Simulation summary

PBEsol+DMFT gives a slab model of the (0001) surface of TiCo3 (about 8 Å thick, with Pt for the outermost Ti) a theoretical bandgap of 0.00 eV.

DSH predicts that TeSO4 (space group Ima2) has a theoretical bandgap of 5.30 eV.

HISS+SOC gives the In2AlAs2Sb (100) surface (space group I-4m2) (4.3 Å film) a theoretical bandgap of 1.92 eV.

r²SCAN+D3(BJ) gives TeAsCl (space group Cmc21) a theoretical bandgap of 1.29 eV.

HSE predicts that the VMoSi (10-10) surface (space group P-62m) (23.0 Å film) has a theoretical bandgap of 0.00 eV.

HSE gives the LaPd2SbP (100) surface (space group P4/nmm) (6.7 Å film) a theoretical bandgap of 0.00 eV.

r²SCAN predicts that a slab model of the (100) surface of In2Te (about 9 Å thick) has a theoretical bandgap of 0.00 eV.

HSE predicts that Hf3RhPd2Al3 (space group P-62m) has a theoretical bandgap of 0.00 eV.

DFT-LDA predicts that the (11-20) surface of SrAuP (space group P-6m2) (8.6 Å film) has a theoretical bandgap of 0.46 eV.

rev-vdW-DF2 predicts that SrAu2Al2 (space group I4/mmm) has a theoretical bandgap of 0.00 eV.

HSE predicts that the (010) surface of Zr4Co (space group Ibam) (6.3 Å film) has a theoretical bandgap of 0.00 eV.

HSE predicts that the (100) surface of Fe5Co3 (space group I4/mmm) (9.9 Å film) has a theoretical bandgap of 0.00 eV.

HSE06+D3(BJ) gives GaAlSe3 (space group C2/m) a theoretical bandgap of 2.24 eV.

r²SCAN+D3(BJ)-ATM gives the Mg5VO6 (010) surface (space group C2/m) (13.4 Å film) a theoretical bandgap of 0.00 eV.

DFT-LDA predicts that a (001) film of Au5Cu4 (about 7 Å thick) has a theoretical bandgap of 0.00 eV.

HSE predicts that the AgCu3 (110) surface (space group Imma) (7.9 Å film) has a theoretical bandgap of 0.00 eV.